Compound; Space group; Case; Method; Remark; Result
SrMgAgSn2; I-4m2; -3% uniaxial strain along [001]; DFT-PBEsol; without LO-TO splitting; top optical phonon 244 cm⁻¹
AlAs5Ga4; I-4; -; DFT (r2SCAN); without LO-TO splitting; top optical phonon 351 cm⁻¹
zinc-blende calcium monotelluride; -; -; DFT (r2SCAN); -; "mean lattice thermal conductivity at 300 K 3.846 W/(m K); mean lattice thermal conductivity at 300 K with a single isotope of each element 3.916 W/(m K)"
Ga3InSe2Y4; Pm; -; DFT-PBEsol; -; energy of formation -1.15 eV per atom
ScAuGe; F-43m; -0.8% uniaxial strain along [111]; hybrid DFT (HSE06); -; calculated smallest direct gap 1.242 eV
AgAuO4Sr2; C2/m; -; DFT-PBEsol; -; "shear modulus (Hill average) 33.50 GPa; Young's modulus (Hill average) 89.59 GPa; Poisson's ratio (Hill average) 0.337; longitudinal speed of sound in a polycrystal 4.299 km/s; transverse speed of sound in a polycrystal 2.132 km/s"
Al6Sn5; R-3c; -; r2SCAN+rVV10; -; energy of formation 0.15 eV per atom
Mn2Bi; P4/nmm; -; hybrid DFT (HSE06); "not the ground state; doubtful"; volume 22.3 Å³ per atom